Simulation summary

Formula & System & Functional & Remark & Quadrupole coupling C_Q of ¹⁷O [MHz] & Field-gradient asymmetry η \\
\hline
amorphous phase of In-Ga-Zn-O with 3:2:1 cation stoichiometry & O atom (bonded to 2 In and 2 Ga; to 2 In and 1 Ga without the defect; 2.50 Å from the defect) at an O vacancy holding one H (charge -1; as H on metal; the missing O was bonded to 1 In, 1 Ga and 1 Zn; nearest metals In at 1.9 Å, Ga at 2.0 Å, Zn at 2.4 Å, In at 2.5 Å and Ga at 3.0 Å) & r2SCAN meta-GGA & such values missed their lab check; a learned potential made the glass; it may ionize in a larger cell; metals trap two of the electrons, and in HSE06 such forms are almost never as stable as charge +1; includes a lasting rearrangement of the glass & -1.81 & 0.17 \\